HSE06 (partly with r2SCAN force constants) + T-matrix and Boltzmann transport run on zinc-blende InP (F-43m), Y on In's site, neutral, 1e20 defects/cm³ (remark: the same calculation in r2SCAN missed its lab check) finished: κL reduction at room temperature = 57 %, thermal resistivity increment ΔW (300 K) = 19 m K/kW
PBEsol (partly with r2SCAN force constants) + T-matrix and Boltzmann transport run on cubic diamond (carbon), interstitial Cl, 1×10²⁰ cm⁻³ of defects in the +1 charge state, neglecting phonon-carrier scattering (remark: the same calculation in r2SCAN missed its lab check on dopants that give free carriers; from a small supercell, whose images affect the defect strongly) finished: κL reduction at room temperature = 79 %, thermal resistivity increment ΔW (300 K) = 1.7 m K/kW
PBEsol (partly with r2SCAN force constants) + T-matrix and Boltzmann transport run on wurtzite GaN (P63mc), Y on Ga's site, neutral, 1e20 defects/cm³, averaged over directions (remark: the same calculation in r2SCAN missed its lab check; from a small supercell, whose images affect the defect strongly) finished: κL reduction at room temperature = 47 %, thermal resistivity increment ΔW (300 K) = 3.9 m K/kW
HSE06 (partly with r2SCAN force constants) + T-matrix and Boltzmann transport run on diamond cubic Si (Fd-3m), Pb on Si's site, neutral, 1e20 defects/cm³ (remark: the same calculation in r2SCAN missed its lab check) finished: κL reduction at room temperature = 64 %, thermal resistivity increment ΔW (300 K) = 10 m K/kW
PBEsol (partly with r2SCAN force constants) + T-matrix and Boltzmann transport run on zinc-blende silicon carbide, In-for-C substitution, charge state +2, 3 unpaired electrons, free-carrier scattering neglected, defect concentration 1 × 10²⁰ cm⁻³ (remark: the same calculation in r2SCAN missed its lab check on dopants that give free carriers; the defect's scattering is probably a little low; leaves out scattering by the defect's spin or reorientation; may not be converged in the phonon mesh; from a small supercell, whose images affect the defect strongly) finished: κL reduction at room temperature = 65 %, thermal resistivity increment ΔW (300 K) = 3.9 m K/kW
PBEsol (partly with r2SCAN force constants) + T-matrix and Boltzmann transport run on alpha-alumina (R-3c), Ni-for-Al substitution, charge state +1, free-carrier scattering neglected, defect concentration 1 × 10²⁰ cm⁻³, directionally averaged (remark: the same calculation in r2SCAN missed its lab check on dopants that give free carriers; the defect's scattering is probably a little low) finished: κL reduction at room temperature = 9.1 %, thermal resistivity increment ΔW (300 K) = 2.7 m K/kW
PBEsol (partly with r2SCAN force constants) + T-matrix and Boltzmann transport run on indium gallium zinc oxide (R3m), Se-for-O substitution, ordered configuration, O site (1 Ga, 3 Zn neighbors), charge state q = 0, n_def = 1 × 10²⁰ cm⁻³, direction-averaged (remark: the same calculation in r2SCAN missed its lab check; the real, disordered material conducts heat much less well; probably a little high, from the phonon mesh) finished: κL reduction at room temperature = 22 %, thermal resistivity increment ΔW (300 K) = 12 m K/kW
r2SCAN + T-matrix and Boltzmann transport run on zinc-blende boron phosphide (F-43m), Sb-for-B substitution, 1 × 10²⁰ cm⁻³ defects in the +1 charge state, 1 unpaired electron each, excluding scattering by free carriers (remark: this method missed its lab check on dopants that give free carriers; leaves out scattering by the defect's spin or reorientation) finished: κL reduction at room temperature = 72 %, thermal resistivity increment ΔW (300 K) = 5.5 m K/kW
PBEsol (partly with r2SCAN force constants) + T-matrix and Boltzmann transport run on bixbyite indium oxide, As-for-O substitution, defect charge +1, As in a relaxed off-site position, scattering by free carriers excluded, 1e20 defects per cm³ (remark: the same calculation in r2SCAN missed its lab check on dopants that give free carriers; the defect's scattering is probably a little low) finished: κL reduction at room temperature = 29 %, thermal resistivity increment ΔW (300 K) = 32 m K/kW
HSE06 (partly with r2SCAN force constants) + T-matrix and Boltzmann transport run on w-aluminum nitride, interstitial H, charge state -1, free-carrier scattering neglected, defect concentration 1 × 10²⁰ cm⁻³, directionally averaged (remark: the same calculation in r2SCAN missed its lab check on dopants that give free carriers; the defect's scattering is probably a little low) finished: κL reduction at room temperature = 23 %, thermal resistivity increment ΔW (300 K) = 0.87 m K/kW
PBEsol (partly with r2SCAN force constants) + T-matrix and Boltzmann transport run on zinc-blende GeSi (F-43m), Ga-for-Si substitution, ordered approximant, net defect charge -1 e, 1×10²⁶ defects/m³, e-ph scattering omitted (remark: the same calculation in r2SCAN missed its lab check on dopants that give free carriers; the real, disordered material conducts heat much less well) finished: κL reduction at room temperature = 41 %, thermal resistivity increment ΔW (300 K) = 6.3 m K/kW
r2SCAN + T-matrix and Boltzmann transport run on ZB gallium arsenide, Se-for-As substitution, 1×10²⁰ cm⁻³ of defects in the +1 charge state, neglecting phonon-carrier scattering (remark: this method missed its lab check on dopants that give free carriers; the defect's scattering is probably a little low) finished: κL reduction at room temperature = 10 %, thermal resistivity increment ΔW (300 K) = 2.6 m K/kW
HSE06 (partly with r2SCAN force constants) + T-matrix and Boltzmann transport run on periclase (magnesium oxide), Hf-for-Mg substitution, 1×10²⁰ cm⁻³ of defects in the +2 charge state, neglecting phonon-carrier scattering (remark: the same calculation in r2SCAN missed its lab check on dopants that give free carriers; the defect's scattering is probably a little low) finished: κL reduction at room temperature = 35 %, thermal resistivity increment ΔW (300 K) = 9.6 m K/kW